Y-Ir-Ga compound Y5Ir2Ga in No. 140 by r²SCAN => resistivity times mean free path along worst axis 27.1 ×10⁻¹⁶ Ω m², spin polarisation of current 6 %
Y2CuGa2Ge (yttrium copper gallium germanide) in No. 187 by r²SCAN => resistivity times mean free path along worst axis 41.6 ×10⁻¹⁶ Ω m²
ScMg2Rh5P2 in P4/mbm by r²SCAN => resistivity times mean free path along worst axis 50.3 ×10⁻¹⁶ Ω m²
Fe-Pt-Zn compound Fe2Pt9Zn in No. 123 by r²SCAN => resistivity times mean free path along worst axis 14.2 ×10⁻¹⁶ Ω m²
Sc-Ni-Rh-Cu compound Sc4Ni2RhCu in No. 166 by r²SCAN => resistivity times mean free path along worst axis 11.2 ×10⁻¹⁶ Ω m²
Sc-Pd-Zn compound ScPd15Zn4 in No. 123 by r²SCAN => resistivity times mean free path along worst axis 14.6 ×10⁻¹⁶ Ω m²
Ba2Ni2Ag in Immm by r²SCAN => resistivity times mean free path along worst axis 62.8 ×10⁻¹⁶ Ω m²
VCrP2 (vanadium chromium phosphide) in No. 164 by r²SCAN => resistivity times mean free path along worst axis 62.8 ×10⁻¹⁶ Ω m²
Sr2Pt4Ge3P in No. 115 by r²SCAN => resistivity times mean free path along worst axis 81.2 ×10⁻¹⁶ Ω m²
CaPd2As2 in I4/mmm by r²SCAN => resistivity times mean free path along worst axis 17.4 ×10⁻¹⁶ Ω m²
CoPtGe (cobalt platinum germanide) in No. 11 by r²SCAN => resistivity times mean free path along worst axis 18.0 ×10⁻¹⁶ Ω m², spin polarisation of current 63 %
Y-Cu-Pb compound YCuPb in No. 186 by r²SCAN => resistivity times mean free path along worst axis 138 ×10⁻¹⁶ Ω m²
Ca-La-Sn compound CaLaSn in No. 139 by r²SCAN => resistivity times mean free path along worst axis 174 ×10⁻¹⁶ Ω m²
CaCu3Mn2Ru2O12 in No. 12 by r2SCAN+U => resistivity times mean free path along worst axis 91.1 ×10⁻¹⁶ Ω m², spin polarisation of current 100 %
ordered PdSn0.5Ge0.5 in No. 11 by r²SCAN => resistivity times mean free path along worst axis 19.3 ×10⁻¹⁶ Ω m²
Ti-Zn-In-Ga compound TiZnInGa in No. 47 by r²SCAN => resistivity times mean free path along worst axis 16.9 ×10⁻¹⁶ Ω m²
ThCr2Si2-type SmIr2Si2 by r²SCAN => resistivity times mean free path along worst axis 20.4 ×10⁻¹⁶ Ω m²
Co-In-Sn compound Co3InSn5 in No. 191 by r²SCAN => resistivity times mean free path along worst axis 16.3 ×10⁻¹⁶ Ω m², spin polarisation of current 14 %
Sc-Zn-Sn compound ScZn2Sn2 in No. 63 by r²SCAN => resistivity times mean free path along worst axis 28.7 ×10⁻¹⁶ Ω m²
Nb4InC2O in No. 187 by r²SCAN => resistivity times mean free path along worst axis 53.5 ×10⁻¹⁶ Ω m²
Ni2MnSe6 in C2/m by r2SCAN+rVV10 => resistivity times mean free path along worst axis 36.7 ×10⁻¹⁶ Ω m², spin polarisation of current 62 %
U2SbO2 in No. 139 by r²SCAN => resistivity times mean free path along worst axis 197 ×10⁻¹⁶ Ω m², spin polarisation of current 100 %
MgPd3Au2 in P-62m by r²SCAN => resistivity times mean free path along worst axis 15.5 ×10⁻¹⁶ Ω m²
Ho-Os compound Ho3Os in No. 62 by r²SCAN => resistivity times mean free path along worst axis 34.0 ×10⁻¹⁶ Ω m²
La4CoSb (lanthanum cobalt antimonide) in No. 11 by r²SCAN => resistivity times mean free path along worst axis 73.1 ×10⁻¹⁶ Ω m²
Sr3Au4Bi4 in Immm by r2SCAN+rVV10 => resistivity times mean free path along worst axis 124 ×10⁻¹⁶ Ω m²
Ge2SbO6 in No. 15 by r²SCAN => resistivity times mean free path along worst axis 164 ×10⁻¹⁶ Ω m²
Fe-Cu-Ga compound Fe2CuGa in No. 139 by r²SCAN => resistivity times mean free path along worst axis 10.8 ×10⁻¹⁶ Ω m², spin polarisation of current 61 %
PtAuSb (platinum gold antimonide) in No. 12 by r²SCAN => resistivity times mean free path along worst axis 20.8 ×10⁻¹⁶ Ω m²
Cr6C2N in P-31m by r²SCAN => resistivity times mean free path along worst axis 23.7 ×10⁻¹⁶ Ω m²
Ba-Pt-Zn compound Ba2PtZn7 in No. 115 by r²SCAN => resistivity times mean free path along worst axis 23.9 ×10⁻¹⁶ Ω m²
BaGaBi2 in C2/c by r2SCAN+rVV10 => resistivity times mean free path along worst axis 47.4 ×10⁻¹⁶ Ω m²